CsSb (I4/mmm)
functional: r2SCAN+rVV10
Sb EFG Vzz: -43.85 10²¹ V/m²
ηQ(Sb): 0.35
highest nuclear quadrupole resonance frequency of ¹²¹Sb: 168.77 MHz

chalcopyrite ZnGeSb2
functional: r2SCAN+rVV10
Sb EFG Vzz: -28.38 10²¹ V/m²
ηQ(Sb): 0.68
highest nuclear quadrupole resonance frequency of ¹²¹Sb: 103.86 MHz